First-principles data

Within DFT (r2SCAN), Y4Ir7Si6 in #229 is found to have a L* value of 75, a CIE 1976 a* coordinate of -4, a CIELAB b* (+ yellow, − blue) of -2 and a C* (CIELAB color) of 4.

Y4GaSe3 in Cmmm was studied in DFT (r2SCAN), where its L* value equals 64, its CIE 1976 a* coordinate equals 3, its CIELAB b* (+ yellow, − blue) equals 5 and its C* (CIELAB color) equals 6.